Computed values

When the electron-induced heterolytic cleavage PF2Br → PFBr⁺ + F⁻ in the gas phase is calculated with r2SCAN-D4//ωB97X-D3(BJ) (remark: not checked against measurements), the 0 K thermochemical limit for the reaction is 10.58 eV.

We ran CCSD(T)//ωB97X-D3(BJ) on dissociative ionization of gaseous SiF2(OH)2 by electron impact to give SiF2(OH) + OH⁺ + 2 e⁻ (remark: not checked against measurements) and found that its 0 K thermochemical limit for the reaction is 18.90 eV.

We ran PBE0-D3(BJ)//ωB97X-D3(BJ) on the gas-phase dissociative electron attachment e⁻ + AlMe(OH) → AlMe + OH⁻ (remark: not checked against measurements) and found that its 0 K thermochemical limit for the reaction is 2.39 eV.

We ran PBE0-D3(BJ)//ωB97X-D3(BJ) on the gas-phase dissociative electron attachment e⁻ + PdCpF → PdF + Cp⁻ (remark: not checked against measurements; a ground state's spin is unsure) and found that its 0 K thermochemical limit for the reaction is 0.55 eV.

We ran B2GP-PLYP-D3(BJ)//ωB97X-D3(BJ) on the gas-phase dissociative ionization e⁻ + BH(OMe)2 → BH(OMe) + OCH3⁺ (rearranged) + 2 e⁻ (remark: not checked against measurements) and found that its 0 K thermochemical limit for the reaction is 12.96 eV.

When the ionizing collision of an electron with a free CH3CHF molecule producing CH3CF + H⁺ + 2e (parent molecule: 1-fluoroethyl radical) is calculated with r2SCAN-D4//ωB97X-D3(BJ) (remark: not checked against measurements), the 0 K thermochemical limit for the reaction is 17.61 eV.

We ran CCSD(T)//ωB97X-D3(BJ) on the gas-phase dissociative electron attachment e⁻ + Et2O → CH3CH2OCH2⁻ + CH3 (parent molecule: diethyl ether) (remark: not checked against measurements) and found that its 0 K thermochemical limit for the reaction is 3.75 eV.

We ran r2SCAN-D4//ωB97X-D3(BJ) on the gas-phase dissociative electron attachment e⁻ + TiCp(NH2)2 → Ti(NH2)2⁻ + Cp (remark: not checked against measurements) and found that its 0 K thermochemical limit for the reaction is 3.82 eV.

We ran ωB97M-V//ωB97X-D3(BJ) on the reaction RuClBr2(g) + e⁻ → RuClBr⁺(g) + Br(g) + 2e⁻ (remark: not checked against measurements) and found that its 0 K thermochemical limit for the reaction is 11.34 eV.

We ran r2SCAN-D4//ωB97X-D3(BJ) on the Cl-loss channel forming CBrI2⁻ in DEA to gaseous CClBrI2 (remark: not checked against measurements) and found that its 0 K thermochemical limit for the reaction is 0.28 eV.

When the gas-phase ion-pair formation e⁻ + Ru(allyl) → Ru⁺ + allyl⁻ + e⁻ is calculated with ωB97M-V//ωB97X-D3(BJ) (remark: not checked against measurements; unsure, as CCSD(T) disagrees; an atom's spin-orbit lowering may be too small), the 0 K thermochemical limit for the reaction is 9.17 eV.

When the H-loss channel forming HfHCl2⁻ in DEA to gaseous HfH2Cl2 is calculated with B2GP-PLYP-D3(BJ)//ωB97X-D3(BJ) (remark: not checked against measurements), the 0 K thermochemical limit for the reaction is 2.17 eV.

We ran r2SCAN-D4//ωB97X-D3(BJ) on the gas-phase dissociative electron attachment e⁻ + GaCl(NMe2)2 → GaCl(NMe2) + NMe2⁻ (remark: not checked against measurements) and found that its 0 K thermochemical limit for the reaction is 2.42 eV.

We ran r2SCAN-D4//ωB97X-D3(BJ) on the gas-phase dissociative ionization e⁻ + SnMe3(NMe2) → SnMe3 + NMe2⁺ + 2 e⁻ (remark: not checked against measurements; a ground state's spin is unsure; the ion is taken intact, though it has a lower isomer) and found that its 0 K thermochemical limit for the reaction is 11.03 eV.

We ran B2GP-PLYP-D3(BJ)//ωB97X-D3(BJ) on the gas-phase dissociative electron attachment e⁻ + Mn(MeCp)(CO) → Mn(CO) + MeCp⁻ (remark: not checked against measurements; spin-contaminated; a ligand is only loosely held, with no true bond) and found that its 0 K thermochemical limit for the reaction is 0.92 eV.

We ran PBE0-D3(BJ)//ωB97X-D3(BJ) on the gas-phase dissociative ionization e⁻ + Sn(NHMe)(NEtMe) → Sn(NEtMe) + NHMe⁺ (rearranged) + 2 e⁻ (remark: not checked against measurements) and found that its 0 K thermochemical limit for the reaction is 8.87 eV.

We ran CCSD(T)//ωB97X-D3(BJ) on S⁻ production by DEA to gas-phase RuS2 with RuS as the neutral fragment (remark: not checked against measurements; some of this molecule's thresholds have a large triples correction; a ground state's spin is unsure) and found that its 0 K thermochemical limit for the reaction is 1.82 eV.

When the reaction SiFClBr2(g) + e⁻ → SiFClBr⁺(g) + Br(g) + 2e⁻ is calculated with B2GP-PLYP-D3(BJ)//ωB97X-D3(BJ) (remark: not checked against measurements), the 0 K thermochemical limit for the reaction is 11.93 eV.

When the electron-induced heterolytic cleavage SiF2(NiPr2) → SiF(NiPr2)⁺ + F⁻ in the gas phase is calculated with ωB97M-V//ωB97X-D3(BJ) (remark: not checked against measurements), the 0 K thermochemical limit for the reaction is 9.30 eV.

We ran r2SCAN-D4//ωB97X-D3(BJ) on the electron-induced heterolytic cleavage AlH(OSiH3) → Al(OSiH3)⁺ + H⁻ in the gas phase (remark: not checked against measurements) and found that its 0 K thermochemical limit for the reaction is 9.66 eV.

We ran PBE0-D3(BJ)//ωB97X-D3(BJ) on the gas-phase dissociative ionization e⁻ + ReO(NMe2) → Re(NMe2)⁺ + O + 2 e⁻ (remark: not checked against measurements; a ground state's spin is unsure) and found that its 0 K thermochemical limit for the reaction is 13.42 eV.

When electron-attachment-induced CO loss from gas-phase MnBr(CO)2 giving MnBr(CO)⁻ is calculated with B2GP-PLYP-D3(BJ)//ωB97X-D3(BJ) (remark: not checked against measurements; spin-contaminated), the 0 K thermochemical limit for the reaction is -0.40 eV.

We ran B2GP-PLYP-D3(BJ)//ωB97X-D3(BJ) on Cl⁻ production by DEA to gas-phase GaCl2(OH) with GaCl(OH) as the neutral fragment (remark: not checked against measurements) and found that its 0 K thermochemical limit for the reaction is 0.66 eV.

When the H-loss channel forming Ta(O)H⁻ in DEA to gaseous Ta(O)H2 is calculated with PBE0-D3(BJ)//ωB97X-D3(BJ) (remark: not checked against measurements), the 0 K thermochemical limit for the reaction is 1.92 eV.